Simulation summary

At the ωB97X-D3(BJ) level, gaseous ZrCl3(NH2)⁻ (doublet, anion of: amidotrichlorozirconium) shows a Hirshfeld atomic charge of Zr of 0.37 e, a net charge on each Cl atom from Hirshfeld population analysis of -0.36 e, a net Hirshfeld charge on the amido (NH2) group of -0.27 e, a Hirshfeld Nα − Nβ for the Zr atom of 0.83, a Hirshfeld spin population on each Cl atom of 0.04 and a Hirshfeld Nα − Nβ for the amido ligand of 0.04.

According to LC-ωPBE-D3(BJ)/SMD//B3LYP-D4 with no outer waters, the aqueous conversion of [Ti(C4H5NO4)(OH)2(H2O)] (distorted octahedral, singlet, ligand bound by 1 amine N and 2 carboxyl O) to [TiO(C4H5NO4)(H2O)3] (pentagonal bipyramidal, singlet, ligand bound by 1 amine N and 2 carboxyl O) (balanced by liquid water; ligand, in any protonation state: iminodiacetate) (remark: not checked against measurements) has a standard ΔG at 25 °C of 15.6 kJ mol⁻¹.

At the r2SCAN+rVV10 level, P21/c-phase ZrO₂ with 3.12% of cation sites La, 3.12% of cation sites Al and 1.56% of O sites vacant to compensate charge (σ = 0, single SQS configuration, Zr₃₀LaAlO₆₃) shows an average transverse effective charge Z*T of La of 4.36 e, an average transverse effective charge Z*T of Zr of 5.26 e, an average transverse effective charge Z*T of Al of 3.52 e and an average transverse effective charge Z*T of O of -2.63 e.

According to harmonic transition-state theory on optB88-vdW//rev-vdW-DF2, H* + BF* → B* + HF* on Ir(111) (remark: the same calculation in rev-vdW-DF2 missed its lab check on barriers; the saddle is only one stage's, and another may be higher; DFT didn't follow the whole path) has a 200 °C forward rate constant per site at unit coverages, log10(k/s⁻¹) of -11.7, a 300 °C forward rate constant per site at unit coverages, log10(k/s⁻¹) of -7.4, a 400 °C forward rate constant per site at unit coverages, log10(k/s⁻¹) of -4.4 and a log10 kb (s⁻¹ per site, unit coverages) at 300 °C of 10.9.

According to r2SCAN, an O atom (bonded to 2 Ga and 1 Zn at 1.83 to 1.92 Å) in a-InGaZnO₄ (cooling rate 270 K/ps) (melt-quench model no. 3, without defects) (remark: such values missed their lab check; a learned potential made the glass) has a ¹⁷O quadrupolar coupling constant C_Q of 5.60 MHz and an EFG tensor asymmetry of 0.27.

At the HSE06 on r2SCAN+rVV10 geometries level, o-Hf₀.₅Zr₀.₅O₂ (Pca2₁, polar) with 1.56% of O sites vacant and uncompensated (fully relaxed at zero stress, one Hf₁₆Zr₁₆O₆₃ special quasirandom structure, uniform switching path that exchanges the polar and spacer layers) (remark: not checked against measurements) shows an activation barrier for ferroelectric switching of 58.2 meV per formula unit.

At the optB88-vdW//rev-vdW-DF2 level, the surface reaction SiBr₃N(CH₃)₂(ad) → N(CH₃)₂(ad) + SiBr₃(ad) on Si-terminated MoSi₂(10-11) (hexagonal phase) (remark: not checked against measurements; the surface itself rearranges) shows a reaction energy with each species adsorbed separately of -0.55 eV.

At the r2SCAN + Landauer transport level, the Σ75 (3 -4 0)/(2 -11 10) asymmetric GB (52.2°) of CsCl-type IrAl with Ir occupying Al sites (1.49 antisite defects per nm², lowest-energy structure found) (remark: this method missed its lab check on pure metals' clean boundaries; a lower structure may exist; may not be converged) shows a specific resistance of 8.88 fΩ m², a ⟨R⟩ for electrons impinging from the (3 -4 0) grain of 73.2 %, a ⟨R⟩ for electrons impinging from the (2 -11 10) grain of 73.4 % and a G/A (Landauer) of 0.08250 ×10¹⁵ S/m².

According to HSE06 on r2SCAN geometries, an O atom (neighbours Ga at 1.86 Å (which has 3 O), Zn at 2.01 Å (5 O), Zn at 2.05 Å (4 O), Zn at 2.20 Å (4 O); 1.71 Å from the defect) at an O vacancy holding one H (charge 0; as H on metal; the missing O was bonded to 1 Ga and 3 Zn; nearest metals Zn at 1.5 Å, Ga at 2.1 Å, Zn at 2.6 Å, Zn at 3.1 Å and Ga at 3.2 Å) in a-In–Ga–Zn–O with cation ratio In:Ga:Zn = 1:3:6 (remark: a learned potential made the glass; this form is never the stable one in HSE06) has a s-orbital spin population in the atom's PAW sphere of 0.004 electrons and a p-orbital spin population in the atom's PAW sphere of 0.083 electrons.

At the PBE0-D3(BJ)//ωB97X-D3(BJ) level, the dissociative attachment process e + ZnCl(NC₄H₈) → Cl⁻ + Zn(NC₄H₈) in the gas phase (ligand: pyrrolidino) (remark: not checked against measurements) shows a thermochemical threshold at 0 K of 0.99 eV.

According to r2SCAN-D4/SMD//B3LYP-D4, Sn-O scission by HF(aq) in Sn(CH₃)(OH)₂-OSn(OH)₂CH₃ (Sn-oxo resist cluster model) (1 M etchant, 3 more waters treated explicitly, bond from the metal to the incoming group forms first) (remark: this method missed its lab check; the metal has fewer neighbors than in many solids, so may react far more easily than its film; the metal may hold too few waters; ωB97M-V's barriers on metals are below measured ones; forms with a further bridge, which can be much lower, were left out) has a largest free energy barrier at 25 °C measured from the reactants or any preceding minimum of 46.5 kJ mol⁻¹ and a log10 k (Eyring, per bond, k in s⁻¹, 25 °C, 1 M etchant) of 4.7.

At the optB88-vdW//rev-vdW-DF2 level, C₂H₄(ads) → CH₂CH(ads) + H(ads) on Rh(111) at a CH precoverage of 4.0 nm⁻² (in-plane cell area 1.01 nm²) (remark: not checked against measurements) shows a reaction energy with each species adsorbed separately of 0.01 eV.

At the transition-state theory on HSE06-D3(BJ)//r2SCAN+rVV10 level, the reaction O-Hf(NEt2)3* + H2O + H2O → O-Hf(NEt2)2(OH)* + HNEt2 + H2O (co-reactant's ligand exchange; following O-H* + Hf(NEt2)4 → O-Hf(NEt2)3* + HNEt2; the grafted Hf is bonded to one O and one OH of the surface) on SiO₂(101) surface (α-cristobalite) bearing 4.9 OH/nm² as single silanols (A = 1.63 nm² per surface cell) (remark: r2SCAN+rVV10 missed its lab check on barriers; a barrierless path may exist; a higher saddle may lie on the way; a lower path may exist) shows a common logarithm of the rate constant in s⁻¹ for the adsorbed reactant to cross the barrier at 100 °C of 5.1, a common logarithm of the rate constant in s⁻¹ for the adsorbed reactant to cross the barrier at 200 °C of 6.5, a common logarithm of the rate constant in s⁻¹ for the adsorbed reactant to cross the barrier at 300 °C of 7.4 and a common logarithm of the rate constant in s⁻¹ for the adsorbed reactant to cross the barrier at 400 °C of 8.0.

At the HSE06 on r2SCAN geometries level, an O atom (neighbours Zn at 1.95 Å (which has 4 O), Zn at 1.98 Å (5 O), In at 2.16 Å (6 O), Zn at 2.17 Å (5 O); H at 2.28 Å; 2.28 Å from the defect) at interstitial H (charge 0; as H on metal; nearest metals Zn at 1.7 Å, Zn at 2.3 Å, In at 2.7 Å, Ga at 2.7 Å and Zn at 3.0 Å) in a-In–Ga–Zn–O with cation ratio In:Ga:Zn = 1:1:2 (remark: a learned potential made the glass; this form is never the stable one in HSE06) shows a ¹⁷O isotropic hyperfine coupling constant of -37.0 MHz, a smallest-magnitude principal component of the oxygen-17 hyperfine interaction of -7.0 MHz, an intermediate-magnitude principal value of the ¹⁷O hyperfine tensor of -8.0 MHz and a principal ¹⁷O hyperfine coupling constant of largest magnitude of -95.0 MHz.

According to r2SCAN, wurtzite-type BeO (stress-free, single domain) (remark: not checked against measurements) has an elastic constant C11 of 462 GPa, an elastic constant C12 of 125 GPa, an elastic constant C13 of 87 GPa, an elastic constant C33 of 501 GPa and an elastic constant C44 of 149 GPa.

According to rev-vdW-DF2, the reaction RuCp2* → Ru(Cp)* + (Cp)* on Ru(0001) precovered with 7.5 H per nm² (in-plane cell area 1.59 nm²) (remark: this method missed its lab check on clean surfaces' barriers; DFT didn't follow the whole path) has a forward activation barrier from the adsorbed reactant of 1.43 eV and a transition-state level on the energy profile, with the gas-phase reactant as zero of 0.38 eV.

At the r2SCAN on r2SCAN+rVV10 geometries level, one H2 molecule in borosilicate glass with four B to 15 Si (modelled as Si30B8O72) (at one cell's lowest site, centred 3.18 Å from the nearest atom of the undisturbed glass, closest contact H to O 2.86 Å) (remark: not checked against measurements; the glass is a bond-switching model) shows a ΔE_sol (free gas → dissolved state, negative if exothermic) of -0.06 eV.

At the r2SCAN+rVV10 level, a stack of α-In2Se3 (fourfold side up), α-In2Se3 (fourfold side down) and α-In2Se3 (fourfold side down) (bottom to top) in AcBbA BaAcB AbBcA stacking (stacking notation starts at the bottom, capitals mark anions) (remark: not checked against measurements) shows an a (constrained to the monolayer lattice constant aML) of 4.028 Å and a magnitude of the electrostatic potential step across a lone α-In2Se3 layer on this lattice of 1.364 V.

According to PBEsol with a finer k-mesh on r2SCAN+rVV10 geometries, t-Hf₀.₅Zr₀.₅O₂(100) (space group P42/nmc) between Si-terminated CoSi₂(001) electrodes in short circuit (8 cation planes thick, ordered alloy, clamped to the polar phase's lattice, pseudocubic indices, fourfold axis in the plane along the polar phase's long axis, fluorite-type CoSi2 strained to fit the film, abrupt single-domain model) (remark: not checked against measurements; the electrode is strained by up to 5.1%; the film didn't stay uniform, so its phase and any polarization are only the starting ones) has a ΔE vs. the same capacitor with a polar film of 38 meV per formula unit.

According to PBEsol, CsCl-type LiPd (Pm-3m) (r2SCAN structure) has an average Fermi velocity of 9.47 ×10⁵ m/s.

At the r2SCAN level, hafnium-site phosphorus (P_Hf) in tetragonal hafnium(IV) silicate (I4₁/amd) shows a nearest-neighbour P–O distance, charge state -3 of 1.83 Å and a P dopant offset from the lattice site at q = -3 of 0.56 Å.

At the HSE06 (partly with r2SCAN force constants) + T-matrix and Boltzmann transport level, gallium-site germanium (Ge_Ga) in 3C-gallium monophosphide (+1 charge state, excluding phonon scattering by free carriers) (remark: the same calculation in r2SCAN missed its lab check on dopants that give free carriers; the defect's scattering is probably a little low) shows a defect concentration nd that lowers κL by 10% at 300 K of 1.3e+20 per cm³.

At the ωB97M-V//ωB97X-D3(BJ) level, an intermediate of the gas-phase ligand exchange Pt(MeCp)(CH3)3 + AlH3 → PtH(MeCp)(CH3)2 + AlH2(CH3) (singlet state, after bond formation but before bond cleavage) (remark: not checked against measurements) shows a ΔH(298 K) relative to separated reactants of -23.4 kJ mol⁻¹.

At the PBEsol ΔSCF on r2SCAN geometries level, a vacancy on the arsenic sublattice (V_As) in zinc-blende aluminium arsenide (F-43m) (charge -1, atom: Al with 3 As at 2.48 to 2.68 Å and 1 Al at 2.86 Å, 2.1 Å from the defect) (remark: such values missed their lab check, which had only other elements) shows an Al 2p core-level binding energy shift from the defect-free crystal of -0.44 eV.